DFT results

r2SCAN with HSE06's shift gives (HfO2)0.684(Ta2O5)0.316 glass (remark: a learned potential made the glass) a calculated Tauc gap of 4.702 eV and a refractive index at 633 nm of 2.143.
r2SCAN with HSE06's shift predicts that (Y2O3)0.481(ZrO2)0.519 glass (remark: a learned potential made the glass) has a calculated Tauc gap of 5.282 eV and a refractive index at 633 nm of 2.056.
r2SCAN with HSE06's shift gives Ge36S64 glass (at.%) (remark: a learned potential made the glass; this method failed a lab check: Tauc gap, between like materials) a calculated Tauc gap of 2.372 eV.
r2SCAN with HSE06's shift predicts that (HfO2)0.925(La2O3)0.075 glass (remark: a learned potential made the glass) has a calculated Tauc gap of 5.585 eV and a refractive index at 633 nm of 2.074.
r2SCAN with HSE06's shift predicts that (SiO2)0.52(CaO)0.48 glass (remark: a learned potential made the glass) has a calculated Tauc gap of 6.326 eV and a refractive index at 633 nm of 1.633.
r2SCAN with HSE06's shift predicts that Ge20As13Te67 glass (at.%) (remark: a learned potential made the glass; this method failed a lab check: Tauc gap, between like materials) has a calculated Tauc gap of 0.724 eV.
r2SCAN with HSE06's shift gives (SiO2)0.817(Y2O3)0.183 glass (remark: a learned potential made the glass) a calculated Tauc gap of 6.625 eV and a refractive index at 633 nm of 1.645.
r2SCAN with HSE06's shift gives (SiO2)0.615(B2O3)0.192(Al2O3)0.09(SrO)0.103 glass (remark: a learned potential made the glass) a calculated Tauc gap of 6.843 eV and a refractive index at 633 nm of 1.517.
r2SCAN with HSE06's shift predicts that amorphous Sb34Ge31Te35 (remark: a learned potential made the glass; this method failed a lab check: Tauc gap, between like materials) has a calculated Tauc gap of 0.397 eV.
r2SCAN with HSE06's shift gives (In2O3)0.469(SnO2)0.219(WO3)0.219(Ga2O3)0.094 glass (remark: a learned potential made the glass) a calculated Tauc gap of 3.100 eV and a refractive index at 633 nm of 2.080.
r2SCAN with HSE06's shift predicts that (SnO2)0.821(HfO2)0.154(In2O3)0.026 glass (remark: a learned potential made the glass) has a calculated Tauc gap of 2.689 eV and a refractive index at 633 nm of 2.075.
r2SCAN with HSE06's shift predicts that (ZrO2)0.675(Al2O3)0.245(La2O3)0.079 glass (remark: a learned potential made the glass) has a calculated Tauc gap of 5.369 eV and a refractive index at 633 nm of 1.986.
r2SCAN with HSE06's shift gives (Ta2O5)0.439(SiO2)0.489(HfO2)0.072 glass (remark: a learned potential made the glass) a calculated Tauc gap of 4.840 eV and a refractive index at 633 nm of 1.909.
r2SCAN with HSE06's shift predicts that Sb53Te6Se30S11 glass (at.%) (remark: a learned potential made the glass; this method failed a lab check: Tauc gap, between like materials) has a calculated Tauc gap of 0.693 eV.
r2SCAN with HSE06's shift gives (HfO2)0.488(Nb2O5)0.105(Ta2O5)0.058(TeO2)0.349 glass (remark: a learned potential made the glass) a calculated Tauc gap of 3.902 eV and a refractive index at 633 nm of 2.107.
r2SCAN with HSE06's shift predicts that amorphous Al13Te87 oxide (remark: a learned potential made the glass) has a calculated Tauc gap of 3.498 eV and a refractive index at 633 nm of 2.135.